First-principles data

Task: estimate the DFT-PBEsol result for the (110) surface of rock-salt AlAs [Fm-3m] (13.0 Å film).
Answer: specific surface energy 0.83 J/m²

Task: estimate the MEAM (force field) result for hexagonal close-packed Rh (0001) (d_slab = 19.5 Å).
Answer: specific surface energy 2.53 J/m²

Q: What does PET-OMAD-S (machine-learned potential) give for Ag (1 1 1) (d_slab = 4.8 Å)?
A: The specific surface energy is 0.98 J/m².
In the lab, Ag (Fm-3m) shows a mean surface energy of 1.13 J/m².

Q: What does PET-MAD-S 1.6 (machine-learned potential) give for the (110) surface of Rb2ClBr [P4/mmm] (5.8 Å film)?
A: The specific surface energy is 0.20 J/m².

Q: What does DFT-PBEsol give for β-MnO2 (1 0 0) [P42/mnm, #136] (d_slab = 6.7 Å) (remark: not the ground state; doubtful: it includes the strain energy of another functional's geometry)?
A: The specific surface energy is 1.14 J/m².

Q: What does vdW-DF-cx give for GeSiO4 (1 1 0) [C2221, #20] (d_slab = 5.1 Å) (remark: doubtful: it includes the strain energy of another functional's geometry)?
A: The specific surface energy is 0.65 J/m².

Q: What does PET-OMAD-S (machine-learned potential) give for beta-Sn3N4 (0001) (d_slab = 3.5 Å)?
A: The specific surface energy is 0.89 J/m².

Q: What does SevenNet-0 (machine-learned potential) give for NbTa2C3 (10-10) [P-3m1, #164] (d_slab = 5.4 Å)?
A: The specific surface energy is 3.17 J/m².

Task: estimate the r²SCAN+D4 result for the (110) surface of B2 KCl [Pm-3m] (15.9 Å film) (remark: doubtful: it includes the strain energy of another functional's geometry).
Answer: specific surface energy 0.28 J/m²
When KCl (Fm-3m) is measured, the mean surface energy is 0.11 J/m² (298 K).

Q: What does PET-MAD-S 1.6 (machine-learned potential) give for the (100) surface of WRuO4 [Cmmm] (10.2 Å film)?
A: The specific surface energy is 1.74 J/m².

Task: estimate the DFT-PBEsol result for the (010) surface of Sb4Se3Te3 [C2/m] (8.3 Å film).
Answer: specific surface energy 0.36 J/m²

Q: What does PBE+D4 give for AlLuO3 (11-20) [R3c, #161] (d_slab = 7.9 Å) (remark: doubtful: it includes the strain energy of another functional's geometry)?
A: The specific surface energy is 1.62 J/m².

Task: estimate the DFT-PBEsol result for BaNCSCl (0 1 0) [P21/m, #11] (d_slab = 6.9 Å).
Answer: specific surface energy 0.32 J/m²

Q: What does DFT-PBE give for TaHfSi (0 1 0) [Ima2, #46] (d_slab = 9.5 Å) (remark: doubtful: it includes the strain energy of another functional's geometry)?
A: The specific surface energy is 3.03 J/m².

Task: estimate the PET-OMat-S (machine-learned potential) result for the (110) surface of Fe2PtPd [Pmmm] (8.8 Å film).
Answer: specific surface energy 1.69 J/m²

Q: What does SevenNet-0 (machine-learned potential) give for M'-TaYO4 (0 1 0) (d_slab = 10.8 Å)?
A: The specific surface energy is 0.63 J/m².